{"formula": "layered hexagonal (held flat) AlN with La on 8.33% of the cation sites, with the dopants filling adjacent basal planes in turn", "case": "stress-free, Al44La4N48 cell", "xc": "r2SCAN+rVV10", "remark": "the same calculation in HSE06 missed its lab check", "calculated band gap (counting any defect levels) [eV]": 2.40}
{"formula": "wurtzite AlN containing 33.3 at.% gadolinium relative to total cations", "case": "σ = 0, Al32Gd16N48 SQS (one configuration), homogeneous P reversal, wurtzite → h-BN-like → inverted wurtzite", "xc": "HSE06 on r2SCAN+rVV10 geometries", "remark": "4f levels left out", "calculated band gap (at the transition state) [eV]": 2.30}
{"formula": "antiparallel bilayer of WSi2N4 in AbBcBbA BaAcAaB stacking", "case": "stacking written from the bottom layer up, anion sites capitalized", "xc": "HSE06 on r2SCAN+rVV10 geometries", "remark": "not checked against measurements", "calculated band gap [eV]": 2.69}
{"formula": "titanium-doped Hf0.5Zr0.5O2 in the polar Pca2_1 phase, Ti on 6.25% of cation sites", "case": "ε = -3% (biaxial), (001) film, Hf15Zr15Ti2O64 SQS supercell, uniform P reversal, spacer and polar layers trading places", "xc": "HSE06 on r2SCAN+rVV10 geometries", "calculated band gap (at the transition state) [eV]": 4.73}
{"formula": "wurtzite AlN containing 25 at.% chromium relative to total cations", "case": "zero stress, one Al36Cr12N48 SQS supercell, best unconstrained minimum-energy path found for switching 48 f.u.", "xc": "HSE06 on r2SCAN+rVV10 geometries", "remark": "a structure has almost no gap, so the k-mesh may be too coarse; an electronic state is unsure", "calculated band gap (at the transition state) [eV]": 1.25}
{"formula": "tetragonal (P42/nmc) HfO2:Al with Al at a cation-site fraction of 6.25% and compensating V_O at an O-site fraction of 1.56%", "case": "+1% biaxial strain relative to the polar phase's (001) plane, lowest-energy orientation for this phase, one Hf30Al2O63 SQS cell", "xc": "r²SCAN", "remark": "not checked against measurements; the tetragonal cell is distorted, and is tetragonal only on average", "calculated band gap (counting any defect levels) [eV]": 4.80}
{"formula": "P21/c monoclinic phase of Hf0.5Zr0.5O2 with Ti dopants occupying 6.25% of cation sites", "case": "cell and ions relaxed to zero stress, single Hf15Zr15Ti2O64 SQS cell", "xc": "HSE06 on r2SCAN+rVV10 geometries", "remark": "not checked against measurements", "calculated band gap (counting any defect levels) [eV]": 4.64}
{"formula": "monoclinic (P21/c) ZrO2 with Sb on 12.5% of the cation sites and compensating vacancies on 3.12% of the O sites", "case": "stress-free, one quasi-random Zr28Sb4O62 cell", "xc": "GGA-PBEsol", "remark": "not checked against measurements", "calculated band gap (counting any defect levels) [eV]": 1.96}
{"formula": "α-PbO2-type TiO2 with 2 Ca for Ti and 2 O vacancies in 8 formula units", "case": "relaxed to zero stress, lowest-energy configuration sampled, SG P1", "xc": "HSE06 on r2SCAN+rVV10 geometries", "remark": "not checked against measurements; the α-PbO2-type cell is probably only metastable; the α-PbO2-type cell is partly reconstructed; the α-PbO2-type cell's phonons weren't tested", "calculated band gap [eV]": 4.46}
{"formula": "perovskite SrTiO3 with 1 Ti replaced by Zr in a supercell of 4 formula units", "case": "(001) epitaxial film at a biaxial misfit strain of 0%, P1 phase", "xc": "DD-PBE0 on r2SCAN+rVV10 geometries", "remark": "not checked against measurements; for one orientation of the dopants", "calculated band gap [eV]": 3.95}
{"formula": "perovskite-phase KNbO3", "case": "(001) film at +3% biaxial strain, space group Amm2", "xc": "r2SCAN+rVV10", "remark": "not checked against measurements", "calculated band gap [eV]": 2.74}
{"formula": "Gd-doped layered hexagonal GaN (8.33% of cation sites, layers held flat)", "case": "+1% biaxial strain relative to the wurtzite phase's (0001) plane, one Ga44Gd4N48 SQS cell", "xc": "HSE06 on r2SCAN+rVV10 geometries", "remark": "this method missed its lab check; 4f levels left out", "calculated band gap (counting any defect levels) [eV]": 2.87}